| crystal | system | functional | remark | result |
|---|---|---|---|---|
| O-vacancy defect near the interface of an amorphous HfO2 film on amorphous InGaZnO4 | site in the amorphous HfO2 film, 1.8 Å off interface 2, CN = 3 (Hf), electron chemical potential at the a-InGaZnO4 VBM, with respect to O2 molecules | hybrid DFT (HSE06) | one site in one model; the carrier is trapped on other atoms nearby; not converged with the cell's size; not checked against measurements | formation energy for a defect charge of 0 4.70 eV |
| amorphous Si3N4 with 4.3×10¹⁴ cm⁻² NH2 and 4.3×10¹⁴ cm⁻² NH | tricarbonyl(trimethylenemethane)ruthenium adsorbed on a full inhibitor layer of HCOOH (bound by HCOOH + NH2* → CHO2* + NH3; 4.3 per nm²), surface cell area 1.16 nm² | HSE06-D3(BJ)//r2SCAN+rVV10 | not checked against measurements; one patch of a glass that a learned potential made; the slab has a lower form | molecular E_ads, negative for exothermic adsorption -0.65 eV |
| amorphous indium gallium zinc oxide with an atomic ratio of In:Ga:Zn = 1:2:1 | O atom (neighbours Ga at 1.83 Å (which has 4 O), Ga at 1.85 Å (4 O), In at 2.32 Å (6 O)), pristine, quenched model 4, 1 eV broadening, energies calibrated against the measured ZnO peak | LAK with a full core hole on r2SCAN geometries | such values missed their lab check; a learned potential made the glass | E_onset (O K-edge, σ = 0.25 Mb) 532.32 eV; normalized first moment of the O K-edge XAS spectrum over 528–548 eV 538.33 eV; O K-edge XANES peak energy (peak 1 of 3) 533.9 eV; absorption peak position E_peak at the O K edge (peak 2 of 3) 536.0 eV; energy of the 3rd of 3 peaks in the O K-edge XAS spectrum 541.0 eV |
| bare W(110) versus amorphous Si3N4 with 4.3 NH2 and 4.3 NH per nm² | initial uptake of HfCl4 after the inhibitor hexafluoroacetylacetone (enol) (100 Pa; a full layer wherever it stays), precursor at 10 Pa | transition-state theory on r2SCAN+rVV10 (no better than guessing on published processes) | this method missed its lab check on sticking probabilities; first steps on ideal surfaces, not a film's selectivity; one patch of a glass that a learned potential made; the slab has a lower form; this approach missed its lab check on selectivity; uptake on W(110) is rough | log10 of the uptake rate ratio of W(110) to Si3N4 at 150 °C 15.3 |